At the HSE06 on r2SCAN geometries level, an O atom (bonded to 1 Ga and 2 Zn; 3.01 Å from the defect) at an O vacancy holding one H (charge -1; as H on metal; the missing O was bonded to 2 Ga and 1 Zn; nearest metals Ga at 1.8 Å, Ga at 1.9 Å, Zn at 2.4 Å, Zn at 3.1 Å and Zn at 3.3 Å) in reduced-density amorphous InGaZnO4 (ρ = 5.24 g cm⁻³) (remark: such values missed their lab check; a learned potential made the glass; metals trap two of the electrons, and in HSE06 such forms are almost never as stable as charge +1) shows a ¹⁷O quadrupole coupling constant (C_Q) of 2.74 MHz.